RuPtZnAl in No. 216, neutral aluminum antisite on the ruthenium site, 32-atom cell, μi = μi(pure element) by SevenNet-0 (machine-learned potential) -> energy of formation -0.13 eV
rock salt SrO in No. 225, vanadium dopant on a strontium site, site fraction 1/16 by DFT (PBEsol) -> total spin moment per cell 3 μ_B, maximum spin magnetic moment on a single atom 2.460 μ_B
TiNb2Cu in P4mm, neutral Ti-on-Nb antisite (next to 4 Cu, 8 Nb and 2 Ti), 32-atom cell, from the pure elements by DFT (PBEsol) -> energy of formation -0.23 eV
Fe2CoPd3 in No. 123 by DFT (PBEsol) -> elastic constant C13 152.4 GPa, elastic constant C33 296.2 GPa, elastic constant C44 118.3 GPa, maximum spin magnetic moment on a single atom 2.936 μ_B, ν_VRH 0.298, longitudinal wave velocity of the polycrystalline aggregate 5.592 km s⁻¹
Mg2YAg, (110) surface slab, roughly 7 Å in thickness, outermost Mg sites occupied by Hg by DFT (PBEsol) -> mean density of states in a window of roughly ±0.2 eV centred on EF 0.771 states/eV per atom
Zr6C3O2 in No. 12, neutral oxygen vacancy, 33-atom supercell by DFT (PBEsol) -> mean density of states in a window of roughly ±0.4 eV centred on EF 0.326 states/eV per atom
BaAlSnH in No. 156, neutral hydrogen vacancy, 36-atom cell, μi = μi(pure element) by DFT (r2SCAN) (remark: doubtful) -> energy of formation 0.86 eV
NiLi6 in C2/m by DFT (PBEsol) -> cell parameter a 7.665 angstrom, b 4.432 angstrom, c-axis length 6.947 angstrom, volumetric mass density 1.520 g/cm³, ⟨dNN⟩ 2.531 angstrom, average nearest-neighbor distance around Ni (CN = 8) 2.659 angstrom
RuCo2Ni2 in C2/m, (001) surface, 10.6 Å film by DFT (r2SCAN) -> surface energy σ 2.71 J/m2
PdAg3 in Pmmn, (100) surface, 4.7 Å film by r2SCAN+SOC -> mean density of states in a window of roughly ±0.2 eV centred on EF 0.343 states/eV per atom
In4BSb5 in Cm, neutral O interstitial, 30-atom cell by TM -> mean density of states in a window of roughly ±0.4 eV centred on EF 0.033 states/eV per atom
WAl3 in Pmm2, neutral W vacancy, 32-atom cell by optB88-vdW -> mean density of states in a window of roughly ±0.4 eV centred on EF 0.297 states/eV per atom
TaCrN in P31m, (10-10) surface, 8.7 Å film by DFT (PBEsol) -> surface energy σ 2.78 J/m2
Au5Ag4Zn4(110) slab in No. 87, d_slab = 21.3 Å by DFT (PBEsol) -> work function 4.18 eV
S in No. 145, substitutional beryllium atom (site 1 of 2), site fraction 1/27 by DD-RSH-CAM -> theoretical max. energy gap near EF 3.253 eV, theoretical highest occupied to lowest unoccupied eigenvalue gap 3.253 eV [measured: undoped S (Fddd): band gap 2.6 eV (300 K)]
BaLa2Co in No. 160 by HSEsol -> theoretical band gap 0.00 eV
Rh4GaAl3 in No. 123, ruthenium dopant on a rhodium site, site fraction 1/16 by DFT (r2SCAN) -> mean density of states in a window of roughly ±0.4 eV centred on EF 0.260 states/eV per atom
KTl in No. 194, lead dopant on a thallium site (site 1 of 2), site fraction 1/16 by hybrid DFT (HSE06) (remark: doubtful) -> theoretical highest occupied to lowest unoccupied eigenvalue gap 0.154 eV, total spin moment per cell 1 μ_B
TaW3S2Se6 in Pmm2, neutral Se vacancy (site 1 of 3), 24-atom cell by DFT (r2SCAN) -> mean density of states in a window of roughly ±0.4 eV centred on EF 0.355 states/eV per atom
Y4RuIr in No. 15, gold dopant on an iridium site, site fraction 1/4 by DFT (PBEsol) -> mean density of states in a window of roughly ±0.4 eV centred on EF 0.885 states/eV per atom
MgZn3O4 in Cmcm, (010) surface, 7.8 Å film by DFT-LDA (remark: doubtful: it includes the strain energy of another functional's geometry) -> surface energy σ 2.77 J/m2
GaAlBP3 in No. 156, sulfur dopant on a phosphorus site (next to 1 B), site fraction 1/27 by DFT (PBEsol) -> theoretical max. energy gap near EF 0.683 eV, theoretical highest occupied to lowest unoccupied eigenvalue gap 0.000 eV
NiAl2O4 in No. 141, manganese dopant on a nickel site, site fraction 1/4 by DFT (r2SCAN) -> mean density of states in a window of roughly ±0.4 eV centred on EF 0.468 states/eV per atom, spin polarisation near the Fermi level -33.78 %, total spin moment per cell 9.049 μ_B, maximum spin magnetic moment on a single atom 4.422 μ_B
W3GeSi5 in I4mm, (110) surface, 6.8 Å film by N12 -> mean density of states in a window of roughly ±0.2 eV centred on EF 0.672 states/eV per atom